revTPSS run on K2Tl3InBr6 (C2) (remark: doubtful: it includes the strain energy of another functional's geometry) finished: energy of mixing from KTl2Br3 and KIn2Br3 in the Immm structure = 0.126 meV/atom